SevenNet-0 (machine-learned potential) predicts that Al5P2BiSb2 (R3m, rhombohedral) has a K_0 of 54 GPa.
PET-OMat-S (machine-learned potential) gives W2Fe3As (P6_3/mmc, hexagonal) a K_0 of 224 GPa.
DFT (PBEsol) gives Y2GaAl4Si (Amm2, orthorhombic) a K_0 of 81 GPa.
PET-OMat-S (machine-learned potential) predicts that Sr2PtI (P2_1/m, monoclinic) has a K_0 of 28 GPa.
DFT (PBEsol) gives NpSi3 (P4/mmm) a K_0 of 126 GPa.
PET-OMat-S+D3(BJ) (machine-learned potential) gives HfSn2S2Se4 (Cm) a K_0 of 37 GPa.
DFT (PBEsol) gives Ag2Ge3 (P6_3/mmc, hexagonal) a K_0 of 84 GPa.
PET-OMat-S (machine-learned potential) gives Ca3Ag2Zn2P4 (P-3m1, trigonal) a K_0 of 64 GPa.
MACE-MPA-0 (machine-learned potential) predicts that Gd3Sn7 (Cmmm, orthorhombic) has a K_0 of 55 GPa.
PET-OMAD-S (machine-learned potential) gives Mg2CdBN3 (P6_3/mmc, hexagonal) a K_0 of 101 GPa.
DFT (r2SCAN) gives Rb4Mg2SnSi (Amm2, orthorhombic) a K_0 of 14 GPa.
DFT (PBEsol) gives In2Ga2NSb3 (R-3m, rhombohedral) a K_0 of 71 GPa.
MACE-MPA-0 (machine-learned potential) gives MgCd4O5 (I4/m) a K_0 of 125 GPa.
DFT (r2SCAN) predicts that Rb2SeCl6 (Fm-3m, cubic) has a K_0 of 15 GPa.
DFT (PBEsol) predicts that Ba2CoCuN (P4/mmm) (on the lattice of Ba2CoAuN) has a K_0 of 58 GPa.
MACE-MPA-0 (machine-learned potential) gives Ti3Ru5 (Cmmm) a K_0 of 246 GPa.
DFT (PBEsol) predicts that GeSi4C5 (P3m1, trigonal) (in the unit cell of SnSi4C5) has a K_0 of 161 GPa.
DFT (r2SCAN) predicts that ScTiPbN (P-3m1, trigonal) (in the unit cell of ScTiSnN) has a K_0 of 144 GPa.
DFT (PBEsol) gives Hf3RhCo2Al3 (P-62m) a K_0 of 163 GPa.
DFT (PBEsol) gives FeNi12Ag3 (P4/mmm, tetragonal) a K_0 of 199 GPa.
PET-OMat-S (machine-learned potential) predicts that Fe4CoPd3 (P4/mmm, tetragonal) has a K_0 of 155 GPa.
SevenNet-l3i5 (machine-learned potential) predicts that Pb2NbIrO6 (Fm-3m, cubic) (in the unit cell of Ba2NbIrO6) has a K_0 of 171 GPa.
EAM (force field) predicts that Co2Pd2Pt (I4mm, tetragonal) has a K_0 of 207 GPa.
SevenNet-l3i5 (machine-learned potential) gives TaAgCu4 (F-43m, cubic) (in the unit cell of TaRhCu4) a K_0 of 236 GPa.
DFT (r2SCAN) predicts that W2CrMn (Fm-3m, cubic) has a K_0 of 305 GPa.
PET-OMat-S (machine-learned potential) predicts that Fe3Te4 (C2/m, monoclinic) (remark: not the ground state) has a K_0 of 73 GPa.
DFT (PBEsol) gives wurtzite zinc polonide a K_0 of 43 GPa.
MACE-MPA-0 (machine-learned potential) predicts that RhPd3 (Pmmn) (on the lattice of RhNi3) has a K_0 of 592 GPa.
PET-MAD-S 1.6+D3(BJ) (machine-learned potential) predicts that MgBePbGeAs4 (C2) has a K_0 of 59 GPa.
DFT (r2SCAN) predicts that LaBi2O4I (P4/mmm, tetragonal) has a K_0 of 66 GPa.
MACE-MPA-0 (machine-learned potential) gives Ru2RhNiAl4 (P4mm) a K_0 of 186 GPa.
HSE06+D3 gives SnPtSSe3 (Pm, monoclinic) a K_0 of 36 GPa.